Task: estimate the HSE06 hybrid DFT result for CuH2K (I-42d).
Answer: magnetic moment 0.0 μB/atom

Q: What does r2SCAN meta-GGA give for EuHO2 (P21/m)?
A: The mean surface energy of the equilibrium shape is 0.58 J/m², the share of the equilibrium shape on its main form of face is 33 %, the flatness of the equilibrium shape is 1.59, the elongation of the equilibrium shape is 1.19, the sphericity of the equilibrium shape is 0.85 and the formation energy of a 5 nm particle is -2.341 eV per atom.

Task: estimate the r2SCAN meta-GGA result for CN2Nd2O2 (P63/mmc).
Answer: volume 16 Å³/atom

Q: What does r2SCAN meta-GGA give for BLiO4Si (I-4)?
A: The density is 2.77 g/cm³, the energy above competing phases is -8 meV/atom and the cohesive energy is 6.17 eV/atom.

Task: estimate the PBE-D3 result for HF + O=C(O)CCl (170 °C, 20000 Pa) (remark: the pressure is the additive's, beside 1,000 Pa of HF).
Answer: helper's share of the nitride's rate 0.98, helper's saddle energy on oxide -0.01 eV, log10 of the nitride's etch rate in nm/min 1.25 and log10 of the selectivity for nitride 5.84

Task: estimate the r2SCAN meta-GGA result for LaAl2 (P4/nmm).
Answer: largest atomic moment 0.25 μB, magnetisation 0.12 T, size of the spin polarisation at Fermi level 17 % and lead of parallel spins over the best other order 12 meV per magnetic atom

Task: estimate the r2SCAN+rVV10 result for the (001) BiHgRe3Ti4 surface (I4mm).
Answer: surface energy 0.3 J/m2

Q: What does r2SCAN meta-GGA give for TiPt3 (P63/mmc)?
A: The magnetic moment is 0.0 μB/atom.

Q: What does r2SCAN meta-GGA give for a neutral O vacancy in SrNdGaO4 (I4mm) (remark: 4f moments left out)?
A: The change of the net moment by a vacancy is 0.00 μB.

Task: estimate the r2SCAN meta-GGA result for Al20ScV2 (Fd-3m).
Answer: density 3.10 g/cm³, energy above competing phases 17 meV/atom, cohesive energy 3.89 eV/atom and states at Fermi level 0.33 per eV per atom

Q: What does r2SCAN+rVV10 give for F6InLu (R-3)?
A: The hole mass in the heaviest direction is 20.49 mₑ, the holes' distance to the next band at their edge is 0.00 eV, the electrons' least distance to the next band, among the states near their edge is 3.66 eV and the holes' least distance to the next band, among the states near their edge is 0.00 eV.

Q: What does DFT (PBE) give for the (010) BaGa5Y4 surface (Cmcm)?
A: The work function is 2.0 eV.